isolated slab with 8 metal-atom layers built from bulk P42/nmc HfO2 in the (100) orientation, indexed on a 3.6 × 3.6 × 5.2 Å cell, bare by HSE06 on r²SCAN+rVV10 geometries (remark: not checked against measurements; the film left that phase as it relaxed, and what it became depends on the search; the k-mesh can miss a band edge) => ionization energy averaged over both surfaces 6.65 eV, electron affinity averaged over both surfaces 1.33 eV, computed energy band gap (counting any surface states) 5.3 eV
Pbcn ZrO2 (101) slab in vacuum (8 cation layers), indexed on a 5.0 × 5.6 × 5.2 Å cell, with 3 H2O taken up on each face per 41 Å² cell by r²SCAN+rVV10 (remark: the same calculation in HSE06 missed its lab check; the Pbcn crystal isn't quite a minimum; sensitive to the arrangement of H; the k-mesh can miss a band edge) => ionisation energy from the bulk band edge (mean of both faces) 6.62 eV